Calculated properties

Ir [Fm-3m], free-standing 0.67 nm thick (111) film, 3 atomic layers, with 7.8 F atoms/nm² adsorbed in an ordered layer on the top face, 300 K, current along [10-1], by projection on atomic spheres by DFT-r2SCAN → proportion of the total ballistic conductance G<sub>bal</sub> in the fluorine adlayer 2.0 %, fraction of the ballistic conductance carried by layer 1 from the top 33.3 %, fraction of the ballistic conductance carried by layer 2 from the top 31.6 %, fraction of the ballistic conductance carried by layer 3 from the top 33.2 %
a-In–Ga–Zn–O with cation ratio In:Ga:Zn = 1:1:2, O atom (bonded to 1 In, 1 Ga and 2 Zn; 3.23 Å from the defect) at interstitial H (charge -1; as H on metal; nearest metals Zn at 1.7 Å, Zn at 1.9 Å, In at 2.2 Å, Zn at 2.7 Å and Ga at 3.5 Å) by HSE06 on r2SCAN geometries (remark: such values missed their lab check; a learned potential made the glass; usually not the lowest form at this charge) → nuclear quadrupole coupling constant C_Q of ¹⁷O 3.86 MHz
model ruthenium native oxide, disordered RuO<sub>2</sub> on Ru(0001), OH density 3.8 per nm², reaction [C6H6N]* + HfCl4 → Cl* + [C6H6N]HfCl3 at a full inhibitor layer of aniline (bound by aniline + OH* → C6H6N* + H2O; 3.8 per nm²), 1.57 nm² cell, gas at 10 Pa by transition-state theory on rev-vdW-DF2//r2SCAN+rVV10 (remark: not checked against measurements; from a constrained structure, not a true saddle; its electronic state is in doubt; one patch of a glass that a learned potential made; the products lie above the transition state; with estimated vibrations) → base-10 logarithm of the per-site net rate in s⁻¹ at 150 °C, assuming no competing reactions -10.2, base-10 logarithm of the per-site net rate in s⁻¹ at 250 °C, assuming no competing reactions -8.6, base-10 logarithm of the per-site net rate in s⁻¹ at 350 °C, assuming no competing reactions -7.5
ZrO<sub>2</sub>, tetragonal, S.G. P42/nmc, clamped to the polar phase's (101) plane at 0% biaxial strain, in its own lowest orientation by DFT-PBEsol (remark: not checked against measurements) → mean high-frequency relative permittivity 5.58
YPdZn [P-62m], r2SCAN structure by LAK → a-axis ρ₀λ figure of merit in the constant-mean-free-path approximation 21.4 ×10⁻¹⁶ Ω m², ρλ along the c axis at constant λ 9.10 ×10⁻¹⁶ Ω m², product of bulk resistivity and electron mean free path ρ<sub>0λ</sub> (constant λ, conductivity averaged over directions) 14.7 ×10⁻¹⁶ Ω m²
sinoite (disilicon dinitride oxide), (Va<sub>O</sub> + F<sub>O</sub>) complex, charge -1, atom: N with 3 Si at 1.72 to 1.93 Å, 2.6 Å from the defect by HSE06 ΔSCF on r2SCAN geometries (remark: such values missed their lab check) → ΔBE(N 1s) vs. defect-free bulk -1.46 eV
bare wurtzite ZnO(10-10), 1.34 nm² cell by HSE06-D3(BJ)//r2SCAN+rVV10 → valence band maximum of the slab relative to vacuum -6.72 eV, conduction band minimum of the slab relative to vacuum -4.17 eV
ferroelectric lithium niobate, Al<sub>i</sub> by r2SCAN with HSE06 band edges (remark: a lower state may be missing; a further charge may be stable) → lowest charge state that is stable 2 e
Mo native oxide, modeled as a-MoO<sub>3</sub> with 4.1 OH/nm², reaction O-H* + Hf(OiPr)4 → O-Hf(OiPr)3* + iPrOH (Hf(OiPr)4 = tetraisopropoxohafnium), 1.46 nm² cell, gas at 10 Pa by transition-state theory on r2SCAN+rVV10 (remark: not checked against measurements; an upper limit; one patch of a glass that a learned potential made; with estimated vibrations) → E<sub>a</sub> for desorption of the gaseous product (Arrhenius, 250 °C) 0.84 eV, log10(ν<sub>des</sub> / s⁻¹) of the gaseous product at 250 °C 15.9, lg(k<sub>des</sub>/s⁻¹) for gaseous product desorption, T = 250 °C 7.7
a-In–Ga–Zn–O with cation ratio In:Ga:Zn = 2:1:1, O atom (neighbours Ga at 1.92 Å (which has 5 O), In at 2.08 Å (6 O), In at 2.11 Å (6 O)), defect-free, quenched sample 4, 1 eV broadening, energy scale calibrated to ZnO's measured peak by r2SCAN with half a core hole (remark: not checked against measurements; a learned potential made the glass) → O K-edge XANES peak height (absolute cross section, peak 1 of 4) 0.88 Mb, O K-edge absorption cross section at the 2nd of 4 peaks 0.84 Mb, absolute height of the 3rd of 4 oxygen K-edge absorption peaks 0.97 Mb, σ<sub>peak</sub> (O K-edge, peak 4 of 4) 0.55 Mb
dissociation step *CCHC(O)CHCC → *CCCHCO + *CHC on the (110) facet of Mo by rev-vdW-DF2 → length of the breaking C-C bond at the TS 2.00 Å, ν<sub>imag</sub> of the transition state (magnitude, slab frozen) 379 cm⁻¹, net Bader charge on the adsorbate in the activated complex -3.23 e, ΔZPE‡ (forward) -0.09 eV
a-Si<sub>3</sub>N<sub>4</sub> with 4.3 NH<sub>2</sub>/nm² and 4.3 NH/nm², Zr atom (bonded to 4 Cl, and to 2 N of the surface) of intact adsorbed ZrCl4, coverage 0.86 per nm² by r2SCAN ΔSCF on r2SCAN+rVV10 geometries (remark: not checked against measurements; one small patch, and a learned potential made the glass; the surface is metastable, as it has a lower form; less sure for a transition metal in a compound) → Zr 3d5/2 CLS in the initial-state approximation, relative to Zr bonded to 4 Cl in an isolated ZrCl<sub>4</sub> molecule -1.70 eV